Simulation summary

Si-terminated fluorite NiSi2(111) with 4.0 O atoms per nm², deposited at random and annealed, mean of 2 samples, cut with its top layer 0.78 Å above the next (Ni) layer, 151 Å² surface cell by LAK + Boltzmann transport (remark: the same calculation in r2SCAN missed its lab check on pure metals) => diffuseness 1 - p of electron scattering (share of drift momentum lost, 0 if specular) 0.737, added resistivity times thickness per surface of a thick film 23.09 μΩ cm nm
trisilylamine adsorbed on Si(100)-(2×1), with one Cl on each dimer atom, non-dissociative adsorption, θ = 0.85 nm⁻² by r²SCAN+rVV10 => shortest nonbonded distance from adsorbate Si to surface Cl 3.60 Å